DFT results

Ge<sub>5</sub>Si<sub>2</sub> (space group Imm2, No. 44) / GFN1-xTB (tight binding) / computed maximum bandgap in the neighbourhood of the Fermi energy: 0.279 eV / computed gap between the highest occupied and lowest unoccupied levels: 0.279 eV